DFT results

At the GGA-PBEsol level, the band of the Si-O stretch of O bonded to Hf and Si (mixed with the Hf-O stretch of O bonded to Hf and Si; one mode per cell) at the reacting site after the step O-Hf(NEtMe)(OH)2* + H2O → O-Hf(OH)3* + HNEtMe (earlier: Hf(NEtMe)4 binds at O-H and loses NEtMe as HNEtMe, then H2O replaces the grafted group's NEtMe with OH, releasing HNEtMe (twice)) on hydroxylated α-cristobalite SiO2(101) (single silanols, 4.9 OH/nm²) (1.6 nm² per periodic cell) (remark: not checked against measurements; the product may have lower forms) shows an IR intensity per cell from the dynamic dipole normal to the surface of 310 km/mol.

At the r2SCAN+rVV10 level, the band of the symmetric Si-H stretch of SiH2 bonded to Si (one mode per cell) at the reacting site after the step Si2H6(g) → Si2H5* + H* (at the two atoms of one dimer (bare Si and bare Ge)) on bare Si(001)-2×1 (2.4 nm² per periodic cell) (remark: not checked against measurements; the product may have lower forms) shows an IR intensity per cell from the dynamic dipole normal to the surface of 6.9 km/mol.